Computed values

| Formula | System | Method | Remark | Core-level C 1s binding energy (from the Fermi level, calibrated to one measured line) [eV] |
|---|---|---|---|---|
| bare (010) surface of NiSi (space group Pnma, b < a and b < c) | C atom (bonded to H, 2 C and Co, and to Ni of the surface) of intact adsorbed CoCp2, adsorbate coverage of 0.89 per nm² | PBEsol ΔSCF on r2SCAN+rVV10 geometries | its lab check passed, but had no case like this; the thin slab distorts; the surface is metastable, as it has a lower form; partly dissociated, with a bond stretched by over 18%; a bond of the surface opens | 284.75 |